NbCo2Cu (space group P4/mmm), with the lattice vectors of NbRh2Cu | PBEsol+SOC | net magnetization: 0.00 μB/atom
PbMnBr2I2 (space group C2/m) | rVV10 | net magnetization: 0.83 μB/atom
Hf2RuTiO8 (space group Cmmm), with the lattice vectors of Hf2ZrTiO8 | DFT-HSE06 | net magnetization: 0.17 μB/atom
Na3VH6 (space group R-3) | DFT-PBEsol | net magnetization: 0.20 μB/atom
MgMn3STe3 (space group C2) | DFT-HSE06 | net magnetization: 0.00 μB/atom
Ir2Ni (space group P-3m1) | DFT-r2SCAN | net magnetization: 0.20 μB/atom
CePt5 (space group P6/mmm) | DFT-PBEsol | net magnetization: 0.07 μB/atom
Sc2TiGaO (space group P4/mmm) | LDA+U+SOC | net magnetization: 0.17 μB/atom